DFT results

[ωB97M-V/SMD//B3LYP-D4 with no outer waters] [Ce(NH3)(H2O)8]³⁺ in aqueous solution, tricapped trigonal prismatic, doublet: Ce–N(NH₃) WBI = 0.35, minimum Ce–water Wiberg bond order = 0.28, highest WBI among the Ce–H2O bonds = 0.31